tantalum pentoxide (Ta$_2$O$_5$) in Pmm2 by r2SCAN meta-GGA (remark: doubtful: it includes the strain energy of another functional's geometry) => ΔE$_f$ -3.07 eV/atom; vs measured: Ta2O5 (phase not stated): formation enthalpy -2047 kJ/mol (298 K)